DFT results

When the gas-phase dissociative ionization e⁻ + SiF3(SH) → SiF2(SH)⁺ + F + 2 e⁻ is calculated with PBE0-D3(BJ)//ωB97X-D3(BJ) (remark: not checked against measurements), the reaction threshold energy from thermochemistry at 0 K is 14.59 eV.
When the gas-phase dissociative ionization e⁻ + ZrCl4(NHMe2) → ZrCl4 + HNMe2⁺ + 2 e⁻ is calculated with ωB97M-V//ωB97X-D3(BJ) (remark: not checked against measurements), the reaction threshold energy from thermochemistry at 0 K is 9.30 eV.
We ran ωB97M-V//ωB97X-D3(BJ) on OH⁻ formation from CoCl2(OH) by gas-phase DEA with loss of neutral CoCl2 (remark: not checked against measurements) and found that its reaction threshold energy from thermochemistry at 0 K is 0.02 eV.
When the gas-phase ion-pair formation e⁻ + MoH2Cl3 → MoH2Cl2⁺ (rearranged) + Cl⁻ + e⁻ is calculated with PBE0-D3(BJ)//ωB97X-D3(BJ) (remark: not checked against measurements; a ground state's spin is unsure), the reaction threshold energy from thermochemistry at 0 K is 8.45 eV.
We ran r2SCAN-D4//ωB97X-D3(BJ) on the gas-phase electron-impact dissociative ionization e + Pt(CO)3(NH3) → Pt(CO)2(NH3)⁺ + CO + 2e (remark: not checked against measurements) and found that its reaction threshold energy from thermochemistry at 0 K is 8.50 eV.
We ran ωB97M-V//ωB97X-D3(BJ) on the gas-phase ion-pair formation e⁻ + CFBrI2 → CBrI2⁺ + F⁻ + e⁻ (remark: not checked against measurements) and found that its reaction threshold energy from thermochemistry at 0 K is 8.62 eV.
We ran r2SCAN-D4//ωB97X-D3(BJ) on the gas-phase dissociative electron attachment e⁻ + SiCl2(OSiMe3) → SiCl2⁻ + OSiMe3 (remark: not checked against measurements) and found that its reaction threshold energy from thermochemistry at 0 K is 2.63 eV.
We ran B2GP-PLYP-D3(BJ)//ωB97X-D3(BJ) on the electron-induced dipolar dissociation of gaseous SiH2(CO) into H⁻ and SiH(CO)⁺ (remark: not checked against measurements) and found that its reaction threshold energy from thermochemistry at 0 K is 10.43 eV.
When Br-atom loss on electron ionization of gaseous SnFBr3 (products: SnFBr2⁺ + Br + 2 e⁻) is calculated with CCSD(T)//ωB97X-D3(BJ) (remark: not checked against measurements), the reaction threshold energy from thermochemistry at 0 K is 11.67 eV.
We ran r2SCAN-D4//ωB97X-D3(BJ) on the gas-phase dissociative electron attachment e⁻ + CpH → C5H5⁻ (SMILES [C]1=CCC=C1) + H (parent molecule: cyclopentadiene) (remark: not checked against measurements) and found that its reaction threshold energy from thermochemistry at 0 K is 3.80 eV.
We ran PBE0-D3(BJ)//ωB97X-D3(BJ) on the gas-phase dissociative electron attachment e⁻ + ZnH(SMe) → Zn(SMe)⁻ + H (remark: not checked against measurements) and found that its reaction threshold energy from thermochemistry at 0 K is 1.58 eV.
When the gas-phase dissociative ionization e⁻ + MoCl3Br2 → MoCl2Br2 + Cl⁺ + 2 e⁻ is calculated with ωB97M-V//ωB97X-D3(BJ) (remark: not checked against measurements), the reaction threshold energy from thermochemistry at 0 K is 14.67 eV.
We ran ωB97M-V//ωB97X-D3(BJ) on the negative-ion formation pathway Rh(O2CH) + e⁻ → O2CH⁻ + Rh in the gas phase (remark: not checked against measurements; a ground state's spin is unsure; an atom's spin-orbit lowering may be too small) and found that its reaction threshold energy from thermochemistry at 0 K is 0.46 eV.
We ran r2SCAN-D4//ωB97X-D3(BJ) on the gas-phase dissociative electron attachment e⁻ + SnMeF2 → SnMeF + F⁻ (remark: not checked against measurements) and found that its reaction threshold energy from thermochemistry at 0 K is 0.49 eV.
We ran CCSD(T)//ωB97X-D3(BJ) on the gas-phase DEA reaction e⁻ + RhCl → Rh⁻ + Cl (remark: not checked against measurements; an atom's spin-orbit lowering may be too small) and found that its reaction threshold energy from thermochemistry at 0 K is 2.33 eV.
When the gas-phase ion-pair formation e⁻ + Co(C2Me2)(CO)(NO) → Co(CO)(NO)⁻ + MeC≡CMe⁺ + e⁻ (C2Me2: 2-butyne) is calculated with B2GP-PLYP-D3(BJ)//ωB97X-D3(BJ) (remark: not checked against measurements), the reaction threshold energy from thermochemistry at 0 K is 9.62 eV.
We ran B2GP-PLYP-D3(BJ)//ωB97X-D3(BJ) on the gas-phase dissociative ionization e⁻ + InCl2(NEtMe) → InCl2⁺ + NEtMe + 2 e⁻ (remark: not checked against measurements) and found that its reaction threshold energy from thermochemistry at 0 K is 10.54 eV.
We ran PBE0-D3(BJ)//ωB97X-D3(BJ) on the gas-phase dissociative ionization e⁻ + GaMe2(O2CH) → GaMe(O2CH)⁺ + CH3 + 2 e⁻ (remark: not checked against measurements) and found that its reaction threshold energy from thermochemistry at 0 K is 9.93 eV.
When F-atom loss on electron ionization of gaseous SeOF (products: SeO⁺ + F + 2 e⁻) is calculated with B2GP-PLYP-D3(BJ)//ωB97X-D3(BJ) (remark: not checked against measurements), the reaction threshold energy from thermochemistry at 0 K is 13.17 eV.
When the electron-induced dipolar dissociation of gaseous AlF2Br into F⁻ and AlFBr⁺ is calculated with B2GP-PLYP-D3(BJ)//ωB97X-D3(BJ) (remark: not checked against measurements), the reaction threshold energy from thermochemistry at 0 K is 11.19 eV.
When the gas-phase dissociative electron attachment e⁻ + SnCl2(OH2) → SnCl2⁻ + H2O is calculated with ωB97M-V//ωB97X-D3(BJ) (remark: not checked against measurements), the reaction threshold energy from thermochemistry at 0 K is -0.94 eV.
We ran B2GP-PLYP-D3(BJ)//ωB97X-D3(BJ) on the gas-phase dissociative ionization e⁻ + BMe2(OAc) → BMe(OAc) + CH3⁺ + 2 e⁻ (remark: not checked against measurements) and found that its reaction threshold energy from thermochemistry at 0 K is 13.20 eV.
When the gas-phase dissociative electron attachment e⁻ + Ru(allyl)Br → Ru(allyl)⁻ + Br is calculated with B2GP-PLYP-D3(BJ)//ωB97X-D3(BJ) (remark: not checked against measurements; a ground state's spin is unsure; lacks the spin-orbit correction), the reaction threshold energy from thermochemistry at 0 K is 3.38 eV.
When the gas-phase dissociative electron attachment e⁻ + GeCl2(OH)2 → GeCl2(OH)⁻ + OH is calculated with PBE0-D3(BJ)//ωB97X-D3(BJ) (remark: not checked against measurements), the reaction threshold energy from thermochemistry at 0 K is 0.67 eV.